DFT results

Task: estimate the Meep, on r²SCAN result for CaCu4In (No. 216).
Answer: image contrast of the mask's dense lines 93.1 % and two-pitch best-focus delta of the mask 12.5 nm

Q: What does Meep, on r²SCAN with the gap of HSE06 give for double perovskite La2NiPtO6?
A: The image contrast of the mask's dense lines is 99.9 % and the two-pitch best-focus delta of the mask is 15.8 nm.

Task: estimate the Meep, on r²SCAN result for CsHgTl (No. 12).
Answer: image contrast of the mask's dense lines 96.3 % and two-pitch best-focus delta of the mask 19.5 nm

Task: estimate the Meep, on r²SCAN result for TbPdAs (No. 62).
Answer: image contrast of the mask's dense lines 97.0 % and two-pitch best-focus delta of the mask 5.4 nm

Task: estimate the Meep, on r²SCAN result for Ti4Co25 (I-43m).
Answer: image contrast of the mask's dense lines 92.9 % and two-pitch best-focus delta of the mask 13.5 nm

Q: What does Meep, on r²SCAN give for Y2Sc3Rh2 (No. 12)?
A: The image contrast of the mask's dense lines is 94.0 % and the two-pitch best-focus delta of the mask is 11.0 nm.

Task: estimate the Meep, on r²SCAN+rVV10 with the gap of HSE06 result for Ag2AsSe3 (P21/c).
Answer: image contrast of the mask's dense lines 95.3 % and two-pitch best-focus delta of the mask 6.5 nm

Task: estimate the Meep, on r²SCAN result for TaNb2Mo2 (No. 139).
Answer: image contrast of the mask's dense lines 90.7 % and two-pitch best-focus delta of the mask 13.5 nm

Q: What does Meep, on r²SCAN give for Sc4Mg3Al (No. 123)?
A: The image contrast of the mask's dense lines is 91.8 % and the two-pitch best-focus delta of the mask is 14.4 nm.

Task: estimate the Meep, on r²SCAN result for Sc3Ni4Si4 (Immm).
Answer: image contrast of the mask's dense lines 95.9 % and two-pitch best-focus delta of the mask 5.8 nm

Task: estimate the Meep, on r²SCAN result for Mn2Ir (Cmmm).
Answer: image contrast of the mask's dense lines 92.9 % and two-pitch best-focus delta of the mask 12.8 nm

Task: estimate the Meep, on r²SCAN result for Tc2Co (No. 63).
Answer: image contrast of the mask's dense lines 91.2 % and two-pitch best-focus delta of the mask 14.8 nm

Task: estimate the Meep, on r²SCAN+rVV10 result for GaSnSb (No. 107).
Answer: image contrast of the mask's dense lines 92.9 % and two-pitch best-focus delta of the mask 18.4 nm

Q: What does Meep, on r²SCAN+rVV10 give for SrIn2Bi2 (No. 194)?
A: The image contrast of the mask's dense lines is 93.2 % and the two-pitch best-focus delta of the mask is 16.9 nm.

Q: What does Meep, on r²SCAN give for antiperovskite Co3InN?
A: The image contrast of the mask's dense lines is 93.3 % and the two-pitch best-focus delta of the mask is 10.6 nm.

Task: estimate the Meep, on r²SCAN result for SmAuAs2 (No. 62).
Answer: image contrast of the mask's dense lines 94.6 % and two-pitch best-focus delta of the mask 7.6 nm

Q: What does Meep, on r²SCAN give for triiron silicide (Fe3Si) (No. 223)?
A: The image contrast of the mask's dense lines is 97.4 % and the two-pitch best-focus delta of the mask is 5.8 nm.

Task: estimate the Meep, on r²SCAN result for Ho2Tm2Ir3 (No. 166).
Answer: image contrast of the mask's dense lines 93.3 % and two-pitch best-focus delta of the mask 7.2 nm

Task: estimate the Meep, on r²SCAN result for CaNi7O12 (No. 204).
Answer: image contrast of the mask's dense lines 96.4 % and two-pitch best-focus delta of the mask 11.5 nm

Q: What does Meep, on r²SCAN give for Ho2Al3Si2 (No. 12)?
A: The image contrast of the mask's dense lines is 91.8 % and the two-pitch best-focus delta of the mask is 13.7 nm.

Q: What does Meep, on r²SCAN give for V6Cr5Ru (Immm)?
A: The image contrast of the mask's dense lines is 91.6 % and the two-pitch best-focus delta of the mask is 15.2 nm.

Task: estimate the Meep, on r²SCAN+rVV10 with the gap of HSE06 result for Ga4Sb3As (No. 121).
Answer: image contrast of the mask's dense lines 91.6 % and two-pitch best-focus delta of the mask 12.9 nm

Task: estimate the Meep, on r²SCAN result for Pr5Sn3 (No. 140).
Answer: image contrast of the mask's dense lines 92.8 % and two-pitch best-focus delta of the mask 13.9 nm

Q: What does Meep, on r²SCAN give for Ho2Re2C3 (No. 12)?
A: The image contrast of the mask's dense lines is 95.6 % and the two-pitch best-focus delta of the mask is 5.5 nm.

Task: estimate the Meep, on r²SCAN result for MnCoSn4 (No. 87).
Answer: image contrast of the mask's dense lines 91.6 % and two-pitch best-focus delta of the mask 15.5 nm

Task: estimate the Meep, on r²SCAN result for Ti6MoCo5 (No. 71).
Answer: image contrast of the mask's dense lines 91.9 % and two-pitch best-focus delta of the mask 14.5 nm

Task: estimate the Meep, on r²SCAN result for Mn2Pd3 (No. 139).
Answer: image contrast of the mask's dense lines 93.8 % and two-pitch best-focus delta of the mask 12.7 nm

Q: What does Meep, on r²SCAN give for Hf2Zr2O (P4/mmm)?
A: The image contrast of the mask's dense lines is 93.6 % and the two-pitch best-focus delta of the mask is 12.1 nm.

Q: What does Meep, on r²SCAN give for NaCd (Fd-3m)?
A: The image contrast of the mask's dense lines is 98.4 % and the two-pitch best-focus delta of the mask is 24.4 nm.

Task: estimate the Meep, on r²SCAN result for Rh2ZnH2 (No. 139).
Answer: image contrast of the mask's dense lines 99.8 % and two-pitch best-focus delta of the mask 8.3 nm

Task: estimate the Meep, on r²SCAN result for Fe8Co2Ga (No. 12).
Answer: image contrast of the mask's dense lines 95.6 % and two-pitch best-focus delta of the mask 9.4 nm

Q: What does Meep, on r²SCAN give for YAuAl (No. 62)?
A: The image contrast of the mask's dense lines is 93.3 % and the two-pitch best-focus delta of the mask is 8.0 nm.